Simulation summary

Task: estimate the optB88-vdW//rev-vdW-DF2 result for HCHO on N/Ti-terminated TiN(100) (remark: the same calculation in rev-vdW-DF2 missed its lab check on binding energies).
Answer: harmonic free energy of adsorption at 10 Pa (200 °C) -0.12 eV, harmonic free energy of adsorption at 10 Pa (300 °C) 0.14 eV and harmonic free energy of adsorption at 10 Pa (400 °C) 0.39 eV

Task: estimate the transition-state theory on rev-vdW-DF2//r2SCAN+rVV10 result for the reaction SiHCl3(g) → SiHCl2* + Cl* (dissociative adsorption; the two halves go to the two atoms of one dimer) at whichever two nearby dimer atoms give the lowest path (bare Ge and bare Ge) on clean Si(001)-2×1 terminated by a monolayer of Ge (2.36 nm² surface cell) (remark: r2SCAN+rVV10 missed its lab check on barriers).
Answer: log10 of the rate of crossing the barrier in s⁻¹ (from the gas at 1 Torr, per free site, 400 °C) 0.3, log10 of the rate of crossing the barrier in s⁻¹ (from the gas at 1 Torr, per free site, 600 °C) 0.5, log10 of the rate of crossing the barrier in s⁻¹ (from the gas at 1 Torr, per free site, 800 °C) 0.7, log10 of the rate of crossing the barrier in s⁻¹ (from the gas at 1 Torr, per free site, 1000 °C) 0.8, log10 of the rate constant of crossing the barrier in s⁻¹ (from the adsorbed state, 400 °C) 8.8 and log10 of the rate constant of crossing the barrier in s⁻¹ (from the adsorbed state, 600 °C) 9.5